rhombohedral ordered HfGa₀.₅Al₁.₅ in R3̄m, #166 by HSE06 → lowest zone-centre optic mode frequency (negative when imaginary) 109.0 cm^-1
rhombohedral PtV₃TiZr in R3m, #160 by PET-OMat-S (machine-learned potential) → lowest zone-centre optic mode frequency (negative when imaginary) 132.1 cm^-1
orthorhombic NiIrFeTa in Pmmm, #47 by r2SCAN → lowest zone-centre optic mode frequency (negative when imaginary) 132.3 cm^-1
orthorhombic ordered Ga₀.₅Al₀.₅As₀.₅Sb₀.₅ in Pmc2₁, #26 by PBEsol → lowest zone-centre optic mode frequency (negative when imaginary) 43.53 cm^-1
orthorhombic C₆H₆N₂O₂ in Pna2₁, #33, under an applied pressure of 4 GPa by HSE06+D3 → lowest zone-centre optic mode frequency (negative when imaginary) 34.58 cm^-1
triclinic C₈H₇BrO₂Ru in P1̄, #2, under an applied pressure of 2 GPa by r2SCAN+D3(BJ) → lowest zone-centre optic mode frequency (negative when imaginary) 50.44 cm^-1
triclinic Ti₂Hg₃Rb₂S₈ in P1̄, #2 by PBEsol → lowest zone-centre optic mode frequency (negative when imaginary) 24.15 cm^-1, mean high-frequency relative permittivity 6.055, isotropically averaged refractive index n(λ → ∞) 2.461
rhombohedral AgNCO in R3m, #160 by r2SCAN → lowest zone-centre optic mode frequency (negative when imaginary) 57.10 cm^-1, mean high-frequency relative permittivity 3.171, isotropically averaged refractive index n(λ → ∞) 1.781, double refraction (n_e − n_o) 0.356
monoclinic V₂TaHfC₄ in C2/m, #12 by PET-MAD-S 1.6 (machine-learned potential) → lowest zone-centre optic mode frequency (negative when imaginary) 106.6 cm^-1
orthorhombic Ni₂Fe₂Mn₃ in Imm2, #44 by MACE-MPA-0 (machine-learned potential) → lowest zone-centre optic mode frequency (negative when imaginary) 77.11 cm^-1
hexagonal neptunium phosphide (NpP) in P6̄m2, #187 by SevenNet-0 (machine-learned potential) → lowest zone-centre optic mode frequency (negative when imaginary) 202.3 cm^-1
AlB5N6 in P3m1, at 6 GPa by PBEsol → lowest zone-centre optic mode frequency (negative when imaginary) 152.1 cm^-1, mean high-frequency relative permittivity 4.832, isotropically averaged refractive index n(λ → ∞) 2.198, double refraction (n_e − n_o) 0.051